Computed values

* amorphous AlN with one added Ti atom, q = +1, ensemble mean over amorphous models, lowest-energy site in each: r²SCAN (remark: this method missed its lab check; a learned potential made the glass; an electronic state is unsure) nearest-neighbor distance of Ti 1.92 Å
* germanium (Fd-3m, No. 227), Ti_Ge at the 90° Shockley partial, Burgers vector 1/6⟨112⟩, line along ⟨110⟩, glide plane (111), core structure: glide set, with the double-period reconstruction, one defect per 16.1 Å of line: r²SCAN nearest-neighbor distance of Ti in bulk, q = -1 2.51 Å, q_Löwdin(Ti), bulk, defect charge -1 0.87 e, Hirshfeld moment on the Ti atom in the bulk crystal (q = -1) 0.84 μ_B